Computed values

## Al on the Cu sublattice at the metastable structure of the Σ5 (310)[001] symmetric tilt boundary in θ-CuAl2, preferred site, one antisite in every 0.91 nm²
r2SCAN meta-GGA results
minimum Al-Cu distance from the antisite atom: 2.34 angstrom
nearest-neighbour Al-Al distance of the antisite atom: 2.56 angstrom
atomic volume of the Al antisite from Voronoi tessellation: 15.3 Å^3